Calculated properties

With r2SCAN, we obtain for La₈RhIrPt₂ (space group No. 10) a Vzz at the Ir nucleus of 25.9 ×10²¹ V/m², a η of the EFG at Ir of 0.71, an absolute value of the nuclear quadrupole coupling constant of iridium of 511 MHz and a highest Ir NQR frequency of 276 MHz.

Calculations on Ba₂PdPtAu₆ (space group No. 12) with r2SCAN yield a Vzz at the Pt nucleus of -22.0 ×10²¹ V/m² and a η of the EFG at Pt of 0.34.